{"compound": "O vacancy with added F near the interface of SiO2 on the polar faces of GaN", "system": "depth 0.7 Å in a-SiO2 from interface 1 with the Ga face (0001) of GaN", "method": "HSE06", "remark": "one site in one model; this method missed its lab check", "isotropic Ga-69 hyperfine coupling of the atom with the most spin (charge state 0) [MHz]": 3246.9}
{"compound": "an N vacancy near the interface of Al2O3 on GaN(0001)", "system": "6.2 Å into the GaN from interface 2, the N face, (000-1), of GaN against Al2O3, at a site bonded to 4 Ga", "method": "HSE06", "remark": "one site in one model; this method missed its lab check", "isotropic Ga-69 hyperfine coupling of the atom with the most spin (charge state 0) [MHz]": 968.4}
{"compound": "O vacancy whose neighbors include 2 N in place of 2 O, near the interface of a-HfO2 on a-InGa3Zn2O8", "system": "depth in a-InGa3Zn2O8 = 0.7 Å, relative to interface 1", "method": "HSE06", "remark": "one site in one model; this method missed its lab check", "isotropic Ga-69 hyperfine coupling of the atom with the most spin (charge state -1) [MHz]": 665.0}
{"compound": "vacant O site near the boundary between non-crystalline HfO2 and non-crystalline InGaZn4O7", "system": "layer: amorphous InGaZn4O7, distance from interface 1: 0.6 Å, bonded atoms: 1 Ga + 1 Hf + 1 Zn", "method": "HSE06", "remark": "one site in one model; this method missed its lab check", "isotropic Ga-69 hyperfine coupling of the atom with the most spin (charge state +1) [MHz]": 2641.0}
{"compound": "an N vacancy near the interface of pseudomorphic Al0.25Ga0.75N on GaN(0001)", "system": "4.1 Å into the Al0.25Ga0.75N from interface 2, the N face, (000-1), of GaN against Al0.25Ga0.75N, at a site bonded to 1 Al + 3 Ga", "method": "HSE06", "remark": "one site in one model; this method missed its lab check", "isotropic Ga-69 hyperfine coupling of the atom with the most spin (charge state +2) [MHz]": 83.7}
{"compound": "interstitial H near the interface of amorphous Al2O3 on β-Ga2O3(-201)", "system": "on the a-Al2O3 side, 1.1 Å from interface 2, bonds: 1 O at charge +1, 1 Ga at charge -1", "method": "HSE06", "remark": "one site in one model; the H stays a proton, with its electrons on the stack's own atoms; this method missed its lab check", "isotropic Ga-69 hyperfine coupling of the atom with the most spin (charge state 0) [MHz]": 3168.7}
{"compound": "O-vacancy defect near the interface of an amorphous SiO2 film on amorphous InGaZnO4 (model #2)", "system": "mixed Ga/In coordination (3 Ga, 1 In), 6.6 Å inside a-InGaZnO4 from interface 1", "method": "HSE06", "remark": "one site in one model; this method missed its lab check", "isotropic Ga-69 hyperfine coupling of the atom with the most spin (charge state +1) [MHz]": 1274.6}